Computed values

Calculations on the added Al atom (originally bonded to 5 F) carrying 3 dmae (the surface has 3 F fewer; dmae = 2-dimethylaminoethoxide) on α-AlF₃(01-12) carrying one AlF₃ adspecies (1.92 nm² cell) with r2SCAN+rVV10 yield a Bader net atomic charge (NAC) of Al of 2.61 e, a total Bader charge on the ligands of -2.39 e, an outward atomic displacement of Al of -0.05 Å, a length of the shortest bond between Al and a surface atom of 1.91 Å and a remaining surface coordination of the Al atom, ligands excluded of 1.
With DFT (r2SCAN), we obtain for Al on Zn's site in MgZnO2 (Pmc21) (an ordered alloy) a QTAIM charge of the Al atom with the defect in the +1 charge state of 2.56 e.
Calculations on a top Al atom (originally bonded to 3 F and 3 O) carrying 2 N2H4 on fluorinated α-Al₂O₃ (0001) surface with an F coverage of 10.2 nm⁻² (in a rebuilt form of the surface, 1.37 nm² cell) with r2SCAN+rVV10 (remark: a state may be metastable; the surface has many rebuilt forms, and lower ones may exist) yield a Bader net atomic charge (NAC) of Al of 2.58 e, a total Bader charge on the ligands of 0.09 e, an outward atomic displacement of Al of 0.09 Å, a length of the shortest bond between Al and a surface atom of 1.77 Å and a remaining surface coordination of the Al atom, ligands excluded of 4.